Simulation summary

Compound & Space group & Method & Remark & Highest zone-center phonon [cm-1] \\
\hline
ZrRhNiCu & No. 47 & SG4 & without LO-TO splitting & 245 \\